| compound | space group | case | functional | D(E) averaged from about 0.2 eV below to about 0.2 eV above E_F [states/eV per atom] |
|---|---|---|---|---|
| (110) HfTiCN surface | P4/mmm, No. 123 | d_slab = 6.6 Å | r2SCAN | 0.288 |